MACE-MPA-0 (machine-learned potential) gives W5Mo2 in Fmmm (+2.4% uniaxial strain along [010]) a volume per atom of 16.1 Å³/atom.